First-principles data

Calculations on an O vacancy with added H near the SiO2/Si(001) interface (at a depth of 5.3 Å in amorphous SiO2 from interface 1) with DFT (r2SCAN) (remark: one site in one model; the same calculation in HSE06 missed its lab check) yield an E(+1/0) − E_V, with E_V of Si of 0.66 eV.

Calculations on interstitial O in the HfO2/Si(001) interface region (interface 2, HfO2 against the lower (001) face of Si, 0.6 Å into the Si, bonded to 2 Si when charged +2, to 2 Si when charged 0) with DFT (r2SCAN) (remark: one site in one model; a metastable level in HSE06; the same calculation in HSE06 missed its lab check) yield an E(+2/+1) − E_V, with E_V of Si of 0.74 eV.

Calculations on interstitial H in the Al2O3/Si(001) interface region (3.7 Å deep in the Si from interface 1, upper Si(001) surface facing Al2O3, bonds to 2 Si at charge +1 vs. 1 Si at charge -1) with hybrid DFT (HSE06) (remark: one site in one model; this method missed its lab check) yield an E(0/-1) − E_V, with E_V of Si of 0.81 eV, a thermodynamic transition level (0/-1), energy below the conduction band minimum of Si of 0.32 eV, an E(0/-1) − E_V, with E_V of amorphous Al2O3 of 3.01 eV and an E_C − E_t (0/-1, a-Al2O3) of 2.43 eV.

Calculations on a Si vacancy near the interface of Si4O5N2 on Si(001) (3.4 Å into the Si from interface 1) with hybrid DFT (HSE06) (remark: one site in one model; one charge is only metastable; the defect moves or rebonds away from this site; a nearby site is lower; a lower state of another sort isn't counted; this method missed its lab check) yield an E(-2/-3) − E_V, with E_V of Si of 1.37 eV.

With hybrid DFT (HSE06), we obtain for an O vacancy near the interface of HfSiO4 on Si(001) (2.7 Å into the amorphous HfSiO4 from interface 1, the upper (001) face of Si against HfSiO4, at a site bonded to 2 Hf + 1 Si) (remark: one site in one model; includes a wider rearrangement of the stack; not converged with the cell's size; a lower structure may be missing; this method missed its lab check) an E(+2/0) − E_V, with E_V of Si of 0.77 eV, a thermodynamic transition level (+2/0), energy below the conduction band minimum of Si of 0.35 eV, an E(+2/0) − E_V, with E_V of amorphous HfSiO4 of 3.60 eV and an E_C − E_t (+2/0, a-HfSiO4) of 2.30 eV.